Within r²SCAN, Lu2Ru3Cd (space group P63/mmc, #194) is found to have a net spin moment of 0.0 μ_B/atom.
Ta2ReB6 (space group P-6m2) was studied in GGA-PBE, where its ρ equals 11.77 g/cm3, its signed distance to the hull of all other phases (positive above) equals 27 meV per atom, its energy of cohesion equals 7.40 eV/atom and its DOS(EF) equals 0.18 per eV per atom.
Within r2SCAN+U+rVV10, VOBr2 (space group Ama2) is found to have a ρ of 4.41 g/cm3 and a signed distance to the hull of all other phases (positive above) of -21 meV per atom.
TiMnFe2Sb2 (space group Pmm2, #25) was studied in GGA-PBE, where its average volume per atom equals 17 Å3/atom.